Compound & Space group & System & Functional & Remark & Surface energy per unit area [J m⁻²] \\
\hline
tetragonal Ga$_{2}$BAs$_{3}$ & No. 119 & (100) surface plane, 5.6 Å film & DFT (LDA) & doubtful: it includes the strain energy of another functional's geometry & 0.9 \\